DFT results

Task: estimate the ωB97M-V/SMD//B3LYP-D4 with no outer waters result for [Sb(NH3)(OH)3] (solvent: water) (disphenoidal, singlet).
Answer: Wiberg bond order between antimony and the ammonia nitrogen 0.30, minimum Sb–OH Wiberg bond order 0.58 and greatest Wiberg bond index from Sb to a hydroxido ligand 0.66